First-principles data

crystal; case; functional; remark; Bader charge of the hydrogen atom [e]
H interstitial defect in a low-density amorphous InGaZnO4 network (4.75 g cm⁻³); charge 0, with H bonded to In at 1.85 Å, and 2.55 Å from the nearest O; r²SCAN; a learned potential made the glass; -0.12